DFT results

Ti5Pd (Cmmm) | HSE03 | calculated band-gap energy: 0.00 eV
BeMg3Te4 (Cm), under uniaxial strain of -0.5% in the [010] direction | GGA-PBEsol (remark: without LO-TO splitting) | highest optical phonon frequency at Γ: 438 1/cm
SrAuPdSi2 (I-4m2) | r²SCAN | DOS near EF (about ±0.2 eV): 0.419 states/eV per atom | direction-averaged Drude plasma frequency: 5.365 eV | in-plane Drude plasma frequency: 5.078 eV | Drude plasma energy ħω_p along the c axis: 5.897 eV | directionally averaged resistivity–mean free path product: 12.88 10⁻¹⁶ Ω m² | bulk resistivity × MFP, basal plane: 14.13 10⁻¹⁶ Ω m²
NbNiCuAl (P-6m2) | GGA-PBEsol | room-temperature resistivity: 55.1 micro-ohm cm
Al2PSb (R3m), -4.5% biaxial strain in the (10-10) plane | PET-OMAD-S+D3(BJ) (machine-learned potential) | strain-induced change in total energy: 36.37 meV atom⁻¹ | mean in-plane normal stress in the tension-positive convention: -5.489 GPa
ZrMo2C (P63/mmc) | SCAN+rVV10 (remark: doubtful: it includes the strain energy of another functional's geometry) | enthalpy of formation: -0.02 eV atom⁻¹
CsRbCa2Bi2 (P4mm) | GGA-PBEsol (remark: without LO-TO splitting) | highest optical phonon frequency at Γ: 184 1/cm
Ba10CaLa (I4/mmm) | rMS-RPBEl | DOS near EF (about ±0.4 eV): 1.609 states/eV per atom
NaAgTiF6 (P312) | SevenNet-l3i5+D3(BJ) (machine-learned potential) (remark: without LO-TO splitting) | highest optical phonon frequency at Γ: 555 1/cm
Pb5SSe4 (R3m) | optB86b-vdW (remark: doubtful: it includes the strain energy of another functional's geometry) | enthalpy of formation: -0.35 eV atom⁻¹
MgZrO3 (Imma) | GGA-PBEsol | lowest ω_opt(Γ) (< 0 if imaginary): -51.67 1/cm
LaRhGa3 (Fmm2) | GGA-PBEsol | DOS near EF (about ±0.4 eV): 0.581 states/eV per atom | highest Γ-point phonon frequency of the simulation cell: 253.1 1/cm
RbRhTe2 (R-3m) | PET-OMat-S (machine-learned potential) | average volume per atom: 30.1 Å³ per atom
TaWN2 (P31m) | r²SCAN | average volume per atom: 11.1 Å³ per atom
Bi4As2Se3O (Cm) | MACE-MPA-0 (machine-learned potential) | enthalpy of formation: -0.36 eV atom⁻¹
half-Heusler TiIrAs (F-43m), at 4 GPa | GGA-PBEsol | calculated band-gap energy: 0.91 eV